{"compound": "rhombohedral In2O3", "observed": "density 7.3115 g/cm³ (α, corundum); In2O3 (cubic, Ia-3): cohesive energy 2152 kJ/mol (atomization energy at 0 K)", "method": "r²SCAN", "calculated density [g/cm3]": 7.22, "formation energy ΔE_cp relative to the most competing phases [meV/atom]": 21, "atomization energy per atom [eV per atom]": 4.47}
{"compound": "Zr15WN16", "space_group": "#164", "method": "r²SCAN", "net magnetic moment μ [μ_B/atom]": 0.05}
{"compound": "Ta7S", "space_group": "#129", "method": "r2SCAN+rVV10", "net magnetic moment μ [μ_B/atom]": 0.00}
{"compound": "Sc2Ti3B2C4", "space_group": "#194", "method": "r²SCAN", "calculated density [g/cm3]": 4.31, "formation energy ΔE_cp relative to the most competing phases [meV/atom]": 117, "atomization energy per atom [eV per atom]": 6.68, "total DOS at the Fermi energy [per eV per atom]": 0.30}